| Crystal | Space group | Method | Result |
|---|---|---|---|
| ScMo2B6 | #191 | r2SCAN | E_form -0.59 eV per atom |
| ordered Na0.5K0.5H | #160 | PBEsol | calculated smallest direct gap 3.138 eV |